When O_C (site 1 of 3) in C₅NTi₆ (C2/m) (1 in 15) is calculated with PBE, the near-Fermi-level density of states (DOS, window half-width ≈ 0.4 eV) is 0.233 states/eV per atom.

When MoIrCuAl6 (Cm) is calculated with r2SCAN, the near-Fermi-level density of states (DOS, window half-width ≈ 0.4 eV) is 0.424 states/eV per atom.

When B_C (site 2 of 3) in C₅VZr₄ (R3̄m) (20% B) is calculated with vdW-DF, the near-Fermi-level density of states (DOS, window half-width ≈ 0.4 eV) is 0.341 states/eV per atom.

When Ag₃Pt (Pm3̄m) is calculated with r2SCAN, the near-Fermi-level density of states (DOS, window half-width ≈ 0.4 eV) is 0.259 states/eV per atom, the arithmetic mean of the Voigt and Reuss shear moduli is 38.71 GPa, the Hill Young's modulus EH is 106.1 GPa, the mixing energy relative to Pt and Ag in the Fm3̄m structure is -15.71 meV per atom, the isotropic Poisson ratio (VRH) is 0.371 and the longitudinal wave velocity of the polycrystalline aggregate is 3.822 km/s.

When B_C (site 3 of 3) in C₅GeSi₆ (Pmm2) (20% B) is calculated with GFN1-xTB (tight binding), the near-Fermi-level density of states (DOS, window half-width ≈ 0.4 eV) is 0.095 states/eV per atom.

We ran PBE on MnCuAl4 (I422) and found that its near-Fermi-level density of states (DOS, window half-width ≈ 0.4 eV) is 0.417 states/eV per atom, its spin polarisation of the electronic states near the Fermi level is 36.10 % and its largest on-site spin moment is 1.209 Bohr magnetons.

When AgAl₆Ni₃ (P3̄m1) is calculated with r2SCAN, the near-Fermi-level density of states (DOS, window half-width ≈ 0.4 eV) is 0.216 states/eV per atom and the formation energy referenced to the P3̄m1 phases of Ag₂Al₃ and Ni₂Al₃ is 18.33 meV per atom.

We ran AM05 on Pt (Fm-3m) and found that its near-Fermi-level density of states (DOS, window half-width ≈ 0.4 eV) is 1.491 states/eV per atom.

We ran PBEsol on Ga_Pt in FeNiPt (P3m1) (25% Ga) and found that its near-Fermi-level density of states (DOS, window half-width ≈ 0.4 eV) is 0.965 states/eV per atom, its spin polarisation of the electronic states near the Fermi level is -42.87 %, its net magnetic moment of the simulation cell (spin only) is 13.9 Bohr magnetons and its largest on-site spin moment is 2.692 Bohr magnetons.

We ran PBE on Al₂CoRu (Fm3̄m) (remark: doubtful) and found that its near-Fermi-level density of states (DOS, window half-width ≈ 0.4 eV) is 0.516 states/eV per atom.

We ran PBE+D3(BJ) on 1T-titanium(IV) selenide and found that its near-Fermi-level density of states (DOS, window half-width ≈ 0.4 eV) is 0.321 states/eV per atom.

We ran PBEsol on a neutral Te-on-In antisite in InTe (Fm-3m) (32-atom cell) and found that its near-Fermi-level density of states (DOS, window half-width ≈ 0.4 eV) is 0.422 states/eV per atom.

When a neutral Zr vacancy in Zr2Ag (I4/mmm) (27-atom cell) is calculated with PBE (remark: doubtful: the k-mesh, or the interpolation on it, may be too coarse), the near-Fermi-level density of states (DOS, window half-width ≈ 0.4 eV) is 0.760 states/eV per atom.

We ran PBE on O_N (next to 3 Nb, 2 Ta and 1 Zr) in N₆Nb₃Ta₂Zr (Amm2) (16.7% O) and found that its near-Fermi-level density of states (DOS, window half-width ≈ 0.4 eV) is 0.233 states/eV per atom.

When a neutral Pd-on-Na antisite in NaPd3O4 (Pm-3n) (32-atom cell) is calculated with r2SCAN (remark: doubtful), the near-Fermi-level density of states (DOS, window half-width ≈ 0.4 eV) is 0.501 states/eV per atom.

When TiTaN2 (P-3m1) is calculated with LDA, the near-Fermi-level density of states (DOS, window half-width ≈ 0.4 eV) is 0.545 states/eV per atom.